First-principles data

formula	symmetry	system	method	remark	result
MgGa2HfO6	R3, no. 146	-	LDA	-	CBM effective mass 0.37 m₀
Mg2Zn2S3Te	Amm2	-3.6% uniaxial strain along [010]	PBEsol	doubtful	static relative permittivity 8.7
AgGaGeO4	I-4	-	mTASK	-	CBM effective mass 0.37 m₀
Y2ZnAl	Fm-3m, no. 225	-	vdW-DF-cx	-	atomic volume 22.4 Å³/atom